Calculated properties

## F absorbed interstitially just under the (111) surface of Mo, least tightly bound of 5 adsorbed F per cell (9.7 per nm²), incorporated at its most favorable site 2.15 to 4.3 Å into the slab, with the others kept on the surface
rev-vdW-DF2 results
remark: metastable, as a structure with another adatom moved lies lower
maximum host displacement Δr_max due to all F atoms in the cell: 0.49 Å
substrate distortion energy E_dist per cell from all fluorine atoms combined: 2.63 eV

## transition-state structure for O diffusing into IrSi(011) (Si termination), axes b < a < c, the most weakly bound atom of an adsorbed layer of 10.2 O atoms/nm² (8 per cell), with the others left on the surface, between its most stable site on the surface and that up to 2.15 Å deep
rev-vdW-DF2 results
remark: the layer reconstructs the surface, and other reconstructions may be lower; a whole plane shifted sideways, so it may depend on the slab's size; the highest saddle may be that of a move along the surface; the saddle leads to a state with a displaced host atom
maximum host displacement Δr_max due to all O atoms in the cell: 3.46 Å
substrate distortion energy E_dist per cell from all oxygen atoms combined: 12.49 eV

## transition-state structure for H diffusing into Al₃Ta(110) (Al termination), θ_H = 1.4 atoms/nm², between the lowest energy minima in the depth ranges 0–2.15 Å and 2.15–5 Å
rev-vdW-DF2 results
Δr_max (host atoms): 0.37 Å
host-lattice strain energy: 0.34 eV

## atomic N adsorbate on the Rh(100) slab, least tightly bound of 6 adsorbed N per cell (10.4 per nm²), on its energetically most favorable site, with the others kept on the surface
rev-vdW-DF2 results
remark: metastable, as a structure with two adatoms bonded lies lower
maximum host displacement Δr_max due to all N atoms in the cell: 0.88 Å
substrate distortion energy E_dist per cell from all nitrogen atoms combined: 3.96 eV